Simulation summary

With DFT-PBEsol, we obtain for a Si atom occupying a P lattice site in zinc blende BP (#216) (in the q = -1 charge state) an on-site IFC of Si (isotropic) of 20.4 eV/Å².